HSE06 run on α-Sr3(PO4)2 (R-3m, no. 166) finished: theoretical energy band gap = 7.40 eV
HSE06 run on Hg4O2BrF (Cc) finished: theoretical energy band gap = 2.73 eV
r2SCAN run on CrRu3 (P63/mmc, no. 194) finished: theoretical energy band gap = 0.00 eV
r2SCAN run on Mg3VO4 (Cmmm, no. 65) finished: theoretical energy band gap = 2.04 eV
r2SCAN run on Li3SCl (R3m, no. 160) finished: theoretical energy band gap = 3.44 eV
HSE06 run on NaCaYF6 (P3, no. 143) finished: theoretical energy band gap = 9.96 eV
r2SCAN run on CsPaF6 (P-31c, no. 163) finished: theoretical energy band gap = 4.99 eV
PBE run on Cs2MoO4 (C2/m, no. 12) finished: theoretical energy band gap = 4.43 eV
DD-RSH-CAM with spin-orbit coupling run on ordered Mg0.5Zn0.5Se (I-42d, no. 122) finished: theoretical energy band gap = 3.65 eV
DD-r2SCANH run on KF (Fm-3m, no. 225) finished: theoretical energy band gap = 12.16 eV [measured: band gap 11.0 eV (rock-salt, approximate)]
HSE06 run on CsRb2Au3P2 (R-3m, no. 166) finished: theoretical energy band gap = 1.81 eV
HSE06 run on LiMnAs (P4/nmm, no. 129) finished: theoretical energy band gap = 1.41 eV
DD-r2SCANH with spin-orbit coupling run on scheelite-type ThGeO4 finished: theoretical energy band gap = 7.20 eV
r2SCAN run on MgCdSiS4 (I-4, no. 82) finished: theoretical energy band gap = 2.94 eV
PBE run on PaB4 (P4/mbm, no. 127) finished: theoretical energy band gap = 0.00 eV
HSE06 run on okayamalite (Ca2SiB2O7) finished: theoretical energy band gap = 7.68 eV
PBE run on MnHfTaO6 (Fdd2, no. 43) finished: theoretical energy band gap = 0.74 eV
HSE06 run on Zn3SiAs2Te2 (P-4m2) finished: theoretical energy band gap = 0.75 eV
r2SCAN run on LiPt (R-3m, no. 166) finished: theoretical energy band gap = 0.00 eV
r2SCAN+rVV10 run on Ni2MnI2 (P-3m1, no. 164) finished: theoretical energy band gap = 0.52 eV
r2SCAN+rVV10 run on AsBrCl7 (P-1, no. 2) finished: theoretical energy band gap = 1.29 eV
G0W0 with spin-orbit coupling run on LiZn2AlS4 (Pmn21, no. 31) finished: theoretical energy band gap = 4.75 eV
r2SCAN run on LiAlO2 (P63/mmc, no. 194) finished: theoretical energy band gap = 6.91 eV
HSE06 run on Tl2ZnSiTe4 (I-42m, no. 121) finished: theoretical energy band gap = 0.98 eV
r2SCAN run on Cs2AgAuO2 (C2/m, no. 12) finished: theoretical energy band gap = 1.65 eV
HSE06 run on wurtzite-derived Zn3MoN4 finished: theoretical energy band gap = 3.40 eV
HSE06 run on ThRuSe3 (Pnma, no. 62) finished: theoretical energy band gap = 1.43 eV
r2SCAN run on MoReB (P4/mbm, no. 127) finished: theoretical energy band gap = 0.00 eV
PBE run on SrIn4As4 (P-3m1, no. 164) finished: theoretical energy band gap = 0.00 eV
HSE06 run on Na2CdSnS4 (I-4, no. 82) finished: theoretical energy band gap = 3.01 eV
r2SCAN run on Li5MnO4 (Aea2, no. 41) finished: theoretical energy band gap = 1.34 eV
HSE06 run on YHfNbO6 (Pc, no. 7) finished: theoretical energy band gap = 4.96 eV